Calculated properties

Compound & Symmetry & Functional & Result \\
\hline
Ge₃SiTe₅ & I4/mcm & r²SCAN+rVV10 & net magnetic moment 0.0 μB per atom \\
MgB₄O₇ & Iba2 & G0W0@r²SCAN, before the exciton & calculated band gap by G0W0, before the exciton 9.01 eV \\
FePdSnGeS₄ & Pc & r²SCAN+rVV10 & largest atomic moment 3.20 μB; magnetisation 0.00 T; lead of parallel spins over the best other order -80 meV per magnetic atom \\
BiF3-type PrH₃ & - & r2SCAN & bulk modulus 87 GPa \\